First-principles data

ordered ZnTe₀.₈Se₀.₂ (C2) by r2SCAN -> B_0 52 GPa
LuV₃₁C₃₁H (Cm) by r2SCAN -> B_0 296 GPa
LiGeSe₂ (P2₁/c) by r²SCAN+D4 -> B_0 25 GPa
WO3 (P-3m1) by r2SCAN -> B_0 130 GPa [lab value: WO3 (P21/c): bulk modulus = 27 GPa]